Computed values

Within AK13, LuNbO4 (P4/nbm) (remark: doubtful) is found to have a hole effective mass mh* harmonically averaged over directions of 2.317 m_e. Mg4As2O (I4/mmm) was studied in WC (remark: doubtful), where its hole effective mass mh* harmonically averaged over directions equals 0.357 m_e. Within LDA, monoclinic Cs2Na3LiAs2 (#6) is found to have a hole effective mass mh* harmonically averaged over directions of 0.949 m_e. Within PBEsol, monoclinic Sr2ZnTeO6 (#12) (remark: doubtful: two programs disagree under PBEsol) is found to have a hole effective mass mh* harmonically averaged over directions of 1.736 m_e. Within SCAN, tetragonal SrMg2As2 (#139) is found to have a hole effective mass mh* harmonically averaged over directions of 0.430 m_e and a median optical transition energy of 4.065 eV. AgCd2GaSe4 (I-42m) was studied in LDA, where its hole effective mass mh* harmonically averaged over directions equals 0.127 m_e. Within r2SCAN, tetragonal Ba2LuAgO4 (#123) is found to have a hole effective mass mh* harmonically averaged over directions of 0.855 m_e. Within PBEsol, CaZnO2 (Pnma) (remark: doubtful) is found to have a hole effective mass mh* harmonically averaged over directions of 1.290 m_e.